Calculated properties

| formula | system | method | remark | log10[uptake rate on Ru(0001) / uptake rate on HfO2] at 150 °C | log10[uptake rate on Ru(0001) / uptake rate on HfO2] at 250 °C | log10[uptake rate on Ru(0001) / uptake rate on HfO2] at 350 °C |
|---|---|---|---|---|---|---|
| bare Ru(0001) versus amorphous HfO2 with 6.7 OH per nm² | initial uptake of HfCl4 after the inhibitor bis(dimethylamino)dimethylsilane (100 Pa; a layer with a one-molecule gap in each cell wherever it stays), precursor at 10 Pa | transition-state theory on r2SCAN+rVV10 (no better than guessing on published processes) | this method missed its lab check on sticking probabilities; first steps on ideal surfaces, not a film's selectivity; one patch of a glass that a learned potential made; this approach missed its lab check on selectivity; uptake on HfO2 may be too high; uptake on Ru(0001) may be too high | 0.0 | 0.0 | 0.0 |